Calculations on a two-atom system of uncharged C and I in free space (lowest electronic state found, relative to the separate atoms) with scalar-relativistic LDA (remark: not checked against measurements) yield an interaction energy (1.1 Å apart) of 38.97 eV, an interaction energy (1.2 Å apart) of 22.90 eV, an interaction energy (1.3 Å apart) of 12.36 eV, an interaction energy (1.4 Å apart) of 5.600 eV, an interaction energy (1.5 Å apart) of 1.347 eV and an interaction energy (1.6 Å apart) of -1.261 eV.

Calculations on the reaction MoCl5 → MoCl4* + Cl* at a full inhibitor layer of butanal (bound by butanal → C4H7O* + ½ H2; 5.6 per nm²), less one molecule per cell, on bare TiN(100) slab (1.78 nm² cell, gas at 10 Pa) with transition-state theory on r2SCAN+rVV10 (remark: not checked against measurements; a product has no bond to the surface, and might desorb; from a constrained structure, not a true saddle; its electronic state is in doubt; the adsorbed precursor is ionized, so this holds only at about one per cell; the product can fall back, so it assumes a further step that takes 1 s; with estimated vibrations) yield a log10 of the net rate per site in s⁻¹, ignoring competing reactions (250 °C) of 2.5, a log10 of the net rate per site in s⁻¹, ignoring competing reactions (400 °C) of 1.1 and a log10 of the net rate per site in s⁻¹, ignoring competing reactions (550 °C) of -1.7.

With r2SCAN (VASP), we obtain for an Al vacancy at the coherent (111) twin boundary in Al<sub>3</sub>Sc (space group Pm-3m) (a mirror twin) (remark: not checked against measurements) a segregation energy (on the site nearest the fault plane, negative if bound) of -0.136 eV.

Calculations on the aqueous cleavage of the Si-Si bond of SiH(NH2)2-SiH3 (a cluster model of silicon-rich nitride) by HF2⁻ (3 further explicit waters, etchant at 1 mol/L, associative path) with r2SCAN-D4/SMD//B3LYP-D4 (remark: this method missed its lab check; probably overstates the barrier, as another protonated group would leave first) yield a Gibbs energy barrier at 25 °C (largest rise from the reactants or any minimum reached first) of 55.8 kJ/mol and a log10 of the Eyring rate per bond in s⁻¹ (25 °C, 1 mol/L of etchant) of 3.0.